Calculated properties

transition-state theory on PBEsol with r2SCAN+rVV10's prefactor run on single Si adatom on clean GaAs(110) (remark: the same calculation in r2SCAN+rVV10 missed its lab check on barriers; the adatom is metastable, as it's lower once it enters or rearranges the surface) finished: rate per path of hopping in the easiest direction (25 °C) = 1100 s⁻¹, rate per path of hopping in the easiest direction (100 °C) = 92000 s⁻¹, rate per path of hopping in the easiest direction (250 °C) = 1.4e+07 s⁻¹, rate per path of hopping in the easiest direction (400 °C) = 2.4e+08 s⁻¹
transition-state theory on r2SCAN+rVV10 run on single bismuth atom on the (110) face of tantalum (remark: this method missed its lab check on barriers) finished: rate per path of hopping in the easiest direction (25 °C) = 720000 s⁻¹, rate per path of hopping in the easiest direction (100 °C) = 1.3e+07 s⁻¹, rate per path of hopping in the easiest direction (250 °C) = 3.5e+08 s⁻¹, rate per path of hopping in the easiest direction (400 °C) = 2.1e+09 s⁻¹
transition-state theory on RPBE with r2SCAN+rVV10's prefactor run on single antimony atom on the (100) face of rhodium (remark: the same calculation in r2SCAN+rVV10 missed its lab check on barriers) finished: rate per path of hopping in the easiest direction (25 °C) = 0.00031 s⁻¹, rate per path of hopping in the easiest direction (100 °C) = 0.50 s⁻¹, rate per path of hopping in the easiest direction (250 °C) = 2200 s⁻¹, rate per path of hopping in the easiest direction (400 °C) = 230000 s⁻¹
transition-state theory on PBEsol with r2SCAN+rVV10's prefactor run on isolated Ta adatom on Cu(111) under 1.5% biaxial compressive strain (remark: not checked against measurements; only a scale, as the barrier is under 3 kT) finished: rate per path of hopping in the easiest direction (25 °C) = 2.3e+11 s⁻¹, rate per path of hopping in the easiest direction (100 °C) = 3.4e+11 s⁻¹, rate per path of hopping in the easiest direction (250 °C) = 5.3e+11 s⁻¹, rate per path of hopping in the easiest direction (400 °C) = 6.8e+11 s⁻¹
transition-state theory on rev-vdW-DF2 with r2SCAN+rVV10's prefactor run on single Ga adatom on TiN(111) with 1 ML of O occupying the sites of the next N layer (remark: the same calculation in r2SCAN+rVV10 missed its lab check on barriers; an idealized termination; only a scale, as the barrier is under 3 kT) finished: rate per path of hopping in the easiest direction (25 °C) = 4.1e+11 s⁻¹, rate per path of hopping in the easiest direction (100 °C) = 5.3e+11 s⁻¹, rate per path of hopping in the easiest direction (250 °C) = 7.3e+11 s⁻¹, rate per path of hopping in the easiest direction (400 °C) = 8.7e+11 s⁻¹
transition-state theory on rev-vdW-DF2 run on Hf_1 on monolayer MoSe2 (remark: the same calculation in r2SCAN+rVV10 missed its lab check on barriers; the adatom is metastable, as it's lower once it enters or rearranges the surface; assumes that the spin changes freely along the path; functionals disagree on its spin; the prefactor is assumed, and may be tenfold off) finished: rate per path of hopping in the easiest direction (25 °C) = 8300 s⁻¹, rate per path of hopping in the easiest direction (100 °C) = 630000 s⁻¹, rate per path of hopping in the easiest direction (250 °C) = 9.5e+07 s⁻¹, rate per path of hopping in the easiest direction (400 °C) = 1.6e+09 s⁻¹
transition-state theory on PBEsol run on a single Na adatom on bare α-quartz SiO2(0001), closed by siloxane bridges (remark: the same calculation in r2SCAN+rVV10 missed its lab check on barriers; the search for paths was incomplete; a saddle lies slightly off the traced path; the prefactor is assumed, and may be tenfold off) finished: rate per path of hopping in the easiest direction (25 °C) = 1.5e+10 s⁻¹, rate per path of hopping in the easiest direction (100 °C) = 6.5e+10 s⁻¹, rate per path of hopping in the easiest direction (250 °C) = 3.6e+11 s⁻¹
transition-state theory on rev-vdW-DF2 with r2SCAN+rVV10's prefactor run on single F adatom on the adsorbate-free W-terminated WC(0001) face (remark: the same calculation in r2SCAN+rVV10 missed its lab check on barriers) finished: rate per path of hopping in the easiest direction (25 °C) = 280000 s⁻¹, rate per path of hopping in the easiest direction (100 °C) = 8.9e+06 s⁻¹, rate per path of hopping in the easiest direction (250 °C) = 4.5e+08 s⁻¹, rate per path of hopping in the easiest direction (400 °C) = 4e+09 s⁻¹
transition-state theory on RPBE run on isolated Ni adatom on Ni(111) biaxially stretched by 3% (remark: not checked against measurements) finished: rate per path of hopping in the easiest direction (25 °C) = 5.9e+10 s⁻¹
transition-state theory on rev-vdW-DF2 with r2SCAN+rVV10's prefactor run on single Ga atom adsorbed on monolayer 1T-SnS2 (remark: the same calculation in r2SCAN+rVV10 missed its lab check on barriers; only a scale, as the barrier is under 3 kT) finished: rate per path of hopping in the easiest direction (400 °C) = 1.5e+11 s⁻¹
transition-state theory on r2SCAN+rVV10 run on single lead atom on the (111) face of iridium (remark: this method missed its lab check on barriers; only a scale, as the barrier is under 3 kT) finished: rate per path of hopping in the easiest direction (100 °C) = 4.7e+10 s⁻¹, rate per path of hopping in the easiest direction (250 °C) = 1.1e+11 s⁻¹, rate per path of hopping in the easiest direction (400 °C) = 1.7e+11 s⁻¹
transition-state theory on r2SCAN+rVV10 with rev-vdW-DF2's prefactor run on single Sn adatom on θ-TaN(0001) carrying a complete NH layer on the next N sites (remark: this method missed its lab check on barriers; the program warned about an electronic state; the slab's magnetism may be an artefact; an idealized termination) finished: rate per path of hopping in the easiest direction (25 °C) = 10000 s⁻¹, rate per path of hopping in the easiest direction (100 °C) = 520000 s⁻¹, rate per path of hopping in the easiest direction (250 °C) = 4.8e+07 s⁻¹, rate per path of hopping in the easiest direction (400 °C) = 5.8e+08 s⁻¹
transition-state theory on PBEsol with r2SCAN+rVV10's prefactor run on one Mo adatom on monolayer WSe2 stretched biaxially by 1.5% (remark: the same calculation in r2SCAN+rVV10 missed its lab check on barriers; a closer site of lower spin may have been missed) finished: rate per path of hopping in the easiest direction (25 °C) = 2.8e+08 s⁻¹, rate per path of hopping in the easiest direction (100 °C) = 1.6e+09 s⁻¹, rate per path of hopping in the easiest direction (250 °C) = 1.2e+10 s⁻¹, rate per path of hopping in the easiest direction (400 °C) = 3.5e+10 s⁻¹
transition-state theory on PBEsol with r2SCAN+rVV10's prefactor run on single Pt atom adsorbed on monolayer 1T-PtS2 (remark: the same calculation in r2SCAN+rVV10 missed its lab check on barriers) finished: rate per path of hopping in the easiest direction (25 °C) = 4.4e+10 s⁻¹, rate per path of hopping in the easiest direction (100 °C) = 9.6e+10 s⁻¹
transition-state theory on r2SCAN+rVV10 run on lone iron adatom on a hexagonal BN monolayer (remark: this method missed its lab check on barriers; only a scale, as the barrier is under 3 kT) finished: rate per path of hopping in the easiest direction (25 °C) = 8.6e+11 s⁻¹, rate per path of hopping in the easiest direction (100 °C) = 9.7e+11 s⁻¹, rate per path of hopping in the easiest direction (250 °C) = 1.1e+12 s⁻¹, rate per path of hopping in the easiest direction (400 °C) = 1.2e+12 s⁻¹
transition-state theory on r2SCAN+rVV10 run on one Zn atom adsorbed on Si(111) with each topmost Si atom capped by a single F (remark: this method missed its lab check on barriers; an idealized termination; the prefactor is assumed, and may be tenfold off; only a scale, as the barrier is under 3 kT) finished: rate per path of hopping in the easiest direction (25 °C) = 3.6e+12 s⁻¹, rate per path of hopping in the easiest direction (100 °C) = 5e+12 s⁻¹, rate per path of hopping in the easiest direction (250 °C) = 8e+12 s⁻¹, rate per path of hopping in the easiest direction (400 °C) = 1.1e+13 s⁻¹